Simulation summary

With B3LYP-D3(BJ), we obtain for the HMe2GeNMe2 precursor at a temperature of 200 °C a reaction energy on oxide of -0.58 eV.

Calculations on Al-doped 4H-SiC (10^18.4 cm⁻³) grown at 1700 °C with an anion share of 1 with HSE06 with charged-cell correction yield an acceptor level of 0.213 eV.

With PBE, we obtain for the (110) facet of cubic La3Y [Pm-3m] a surface energy of 0.9 J/m2.

Calculations on Ac3Au2Si2 [Imm2] with r2SCAN yield a density of 9.52 g/cm³, an energy above competing phases of 47 meV/atom, a cohesive energy of 4.61 eV/atom and a states at Fermi level of 0.71 per eV per atom.